DFT results

At the DFT (r2SCAN) level, the (001) surface plane of SC16 aluminum arsenide (film 13.9 angstroms in thickness) shows an IP of 5.62 eV. Experiment gives AlAs (F-43m) an ionisation energy of 6 eV.

At the DFT (PBEsol) level, the (110) surface plane of thortveitite-type lutetium pyrosilicate (film 15.8 angstroms in thickness) shows an IP of 6.62 eV.